Simulation summary

We ran r2SCAN+rVV10 on La4Bi3Te (Cmmm) and found that its shear modulus is 31 GPa and its Young's modulus E is 78 GPa.
We ran r2SCAN meta-GGA on LaBiAl₂O₆ (R3, rhombohedral) and found that its shear modulus is 109 GPa and its Young's modulus E is 272 GPa.
We ran r2SCAN meta-GGA on Hf₆O₁₁S (P2₁/c, monoclinic) and found that its shear modulus is 93 GPa and its Young's modulus E is 241 GPa.
We ran r2SCAN meta-GGA on SrYMgTaO6 (P21) and found that its shear modulus is 85 GPa and its Young's modulus E is 215 GPa.
We ran r2SCAN+rVV10 on cesium silver antimony bromide double perovskite and found that its shear modulus is 12 GPa and its Young's modulus E is 31 GPa.
When CuHg6Zn8CmSe8S8 (Cm) is calculated with r2SCAN+rVV10, the shear modulus is 17 GPa and the Young's modulus E is 48 GPa.
When Ni₅SiO₇ (R3m, rhombohedral) is calculated with r2SCAN+U, the shear modulus is 104 GPa and the Young's modulus E is 265 GPa.
When ScInS₃ (P3m1, trigonal) is calculated with r2SCAN+rVV10, the shear modulus is 19 GPa and the Young's modulus E is 50 GPa.